DFT results

Compound; Symmetry; Case; Functional; Mean NN distance [angstrom]; Height difference between the highest and lowest nuclei in the film [angstrom]; Shortest interatomic distance [angstrom]
Co5BSi2; I4/mcm, #140; (101) face, thickness t = 9.6 Å; DFT (r2SCAN); 2.142; 8.561; 1.947
MgYPd2; P4/mmm; (110) surface, 9.5 Å film; DFT (r2SCAN); 2.764; 7.512; 2.701
Rh2TaMg; P4/mmm, #123; (110) face, thickness t = 6.4 Å; DFT (PBEsol); 2.643; 4.711; 2.545
anti-B-sesquioxide-type Mg3N2; C2/m; (001) surface, 10.6 Å film; DFT (r2SCAN); 2.031; 9.793; 1.942
AgCuSb; I4/mmm; (100) surface, 8.3 Å film; DFT (r2SCAN); 2.623; 6.530; 2.574
SnMgCs2Te4; I-42m, #121; (100) face, thickness t = 9.0 Å; hybrid DFT (HSE06); 3.019; 7.662; 2.750
Al2ZnSc2; P4/mbm, #127; (100) face, thickness t = 6.5 Å; DFT (r2SCAN); 2.686; 5.350; 2.549
BiCs2F6; P-3m1, #164; (10-10) face, thickness t = 5.6 Å; DFT (r2SCAN); 2.339; 3.475; 2.121
Sr2NF; Fd-3m; (001) surface, 7.9 Å film; hybrid DFT (HSE06); 2.546; 5.414; 2.485
CoPTe; P21/c; (001) surface, 11.5 Å film; DFT (PBEsol); 2.251; 9.726; 2.097
MoTi4; P2_1/m, #11; (010) face, thickness t = 8.7 Å; DFT (r2SCAN); 2.571; 6.700; 2.506
LuFrSe2; R-3m, #166; (11-20) face, thickness t = 6.2 Å; hybrid DFT (HSE06); 2.971; 5.423; 2.659